Computed values

We ran PET-OMat-S (machine-learned potential) on MgMnTe2 [P-3m1] (remark: not the ground state) and found that its lowest optical phonon at the zone centre (negative if imaginary) is 87.06 cm⁻¹.